* sapphire (alumina), phosphorus at the aluminum position, total spin moment of 1 μB in the +1 charge state and 0 μB in the 0 charge state: HISS (remark: one charge is never the lowest (negative U); such barriers missed their lab check, and real ones can be far lower) Eb,n (classical, CC diagram, q = +1 before capture) 0.73 eV, Marcus electron-capture barrier, q = +1 0.81 eV, classical hole trapping barrier from configuration-coordinate potential energy curves, defect charge 0 before capture 1.98 eV, Marcus activation energy for hole capture by the defect in charge state 0 1.31 eV
* cyclo[CH(CH₂CH₃)CH₂CH₂CH₂CH₂]* → cyclo[C(CH₂CH₃)CH₂CH₂CH₂CH₂]* + H* on Ru(101̄1): r²SCAN+rVV10//rev-vdW-DF2 (remark: the same calculation in rev-vdW-DF2 missed its lab check) intrinsic activation energy of the surface step, from the adsorbed reactant 0.51 eV, transition-state energy relative to the gas-phase reactant -0.62 eV
* Pt5CdAs (P4/mmm), r2SCAN structure: LAK + Boltzmann transport with a constant mean free path (remark: the same calculation in r2SCAN missed its lab check) single-band carrier concentration at 295 K from the absolute value of the mean RH 1.17 ×10²² cm⁻³, Hall mobility at 295 K normalized to a 1 nm mean free path 3.38 cm2/V·s
* Cl atom adsorbed on bare MgO(100), θ = 0.71 nm⁻²: HSE06-D3//r²SCAN+rVV10 (remark: not checked against measurements) adsorption energy (negative if bound) -1.41 eV, adsorption energy referenced to half a gas-phase Cl₂ molecule -0.09 eV
* LiCu₂Ge (Fm3̄m, cubic), r2SCAN lattice parameters and atomic positions: PBEsol + Boltzmann transport with a constant mean free path (remark: the same calculation in r2SCAN missed its lab check) weak-field ordinary Hall coefficient at 295 K 1.56 ×10⁻¹⁰ m³/C
* CF₃CO(a) → CF₃(a) + CO(a) on nitrogen-precovered rhodium (111) at 4.0 N nm⁻², 1.01 nm² surface supercell: rev-vdW-DF2 (remark: not checked against measurements) reaction energy E_rxn, non-interacting separate adsorbates -0.79 eV
* P21/c monoclinic phase of HfO₂ with Be dopants at 9.38% of cation sites and charge-neutralizing O vacancies at 4.69% of sites, relaxed lattice parameters and positions (zero stress), one Hf₂₉Be₃O₆₁ SQS, no configurational averaging: DFT-LDA (remark: not checked against measurements; the polar phase is strongly distorted; a more distorted form of the stress-free polar phase is lower) energy referenced to the polar Pca21 structure -54.9 meV per formula unit
* gas-phase reaction Pd(PMe3)4 → Pd(PMe3)3 + PMe3: ωB97M(2)//PBE0-D3(BJ) (remark: not checked against measurements) BDE_298 94.8 kJ/mol
* beta-silicon nitride, rhodium at the silicon position, total spin moment of 1 μB in the -4 charge state and 0 μB in the -5 charge state: HSE06 hybrid DFT (remark: an unsure charge correction; such energies were too low in their lab check) Franck-Condon photoionization energy for electron release from charge -5 1.03 eV, Eem for hole capture at q = -5 (vertical, if radiative) 4.74 eV
* clean tungsten (110) surface, reaction HfCp(NMe2)3 → C11H22HfN3* + H* (by C-H scission; HfCp(NMe2)3 = (cyclopentadienyl)tris(dimethylamido)hafnium) at a full inhibitor layer of 1-hexyne (bound by BuCCH → C6H9* + ½ H2; 5.4 per nm²), less one molecule per cell,, 1.48 nm² surface unit cell: optB88-vdW//r²SCAN+rVV10 (remark: not checked against measurements; an unconfirmed saddle) transition-state energy relative to the separated reactants 1.84 eV, Ea from the adsorbed state 2.66 eV, change in transition-state energy due to the inhibitor (inhibited − uninhibited, most favorable site on each) 4.36 eV
* gas-phase dissociative ionization e⁻ + InH3(py) → InH2(py)⁺ + H + 2 e⁻, py: pyridine: r²SCAN-D4//ωB97X-D3(BJ) (remark: not checked against measurements) minimum energy thermochemically required for the reaction at 0 K 8.32 eV
* Si0.5Ge0.5(100)-(2×1), with one H on each dimer atom, etch step (*Si)SiF3 + HF(g) + H2O(g) → *SiH + H2O(g) + SiF4(g) (HF breaking the last Si-Si back bond, with H2O as the proton's relay; once the site has reacted with 2 HF), at the Si that starts bonded to F at 1.58, F at 1.59, F at 1.59 and Si at 2.33 Å, whose 2.33 Å bond breaks, 1.22 nm² cell: r²SCAN+rVV10 (remark: one random arrangement of the alloy; the saddle covers only a later part of the step) Si-F distance at the transition state (a bond that the reaction forms) 1.64 Å, O-H distance at the transition state (a bond that the reaction forms) 0.98 Å, Si-H distance at the transition state (a bond that the reaction forms) 1.88 Å, scissile F–H bond length in the transition structure 2.35 Å, scissile O–H bond length in the transition structure 1.22 Å, scissile Si–Si bond length in the transition-state geometry 2.79 Å